{"compound": "rhombohedral MgZnO2", "space_group": "R-3m", "system": "-0.8% [1-100] uniaxial strain", "method": "PBEsol", "remark": "without LO-TO splitting", "highest phonon wavenumber at q = 0 (without LO–TO splitting) [cm^-1]": 537}
{"compound": "L11 PtCu", "space_group": "R-3m", "method": "PBEsol", "remark": "without LO-TO splitting", "highest phonon wavenumber at q = 0 (without LO–TO splitting) [cm^-1]": 244}
{"compound": "NiAs-type PtSn", "space_group": "P6_3/mmc", "system": "pressurized to 2 GPa", "method": "PET-OMAD-S (machine-learned potential)", "remark": "without LO-TO splitting", "highest phonon wavenumber at q = 0 (without LO–TO splitting) [cm^-1]": 193}
{"compound": "AlGa2P2As", "space_group": "I-4m2", "method": "PBEsol", "remark": "without LO-TO splitting", "highest phonon wavenumber at q = 0 (without LO–TO splitting) [cm^-1]": 430}